Calculated properties

At the r²SCAN+SOC level, a (112̄0)-oriented Zn₂Hg₂CdS₅ surface [R3m, #160] (6.0 Å film) (remark: doubtful: it includes the strain energy of another functional's geometry) shows a specific surface energy of 0.36 J m⁻².

At the vdW-DF-C09 level, Sr substituting for K in KPtF6 [R-3m] (25% Sr) shows a density of electronic states g(E) within roughly 0.4 eV on either side of the Fermi level of 0.842 states/eV per atom.

At the HSE06 level, Li substituting for Sn (site 1 of 3) in AuSn4Sb3 [Pmn21] (1 in 16) shows a density of electronic states g(E) within roughly 0.4 eV on either side of the Fermi level of 0.154 states/eV per atom.

According to MACE-MPA-0 (machine-learned potential), Hg₃PbSn₂Ca₃O₆Cl₆ [Cm, #8] has a cell volume per atom of 21.3 Å³/atom.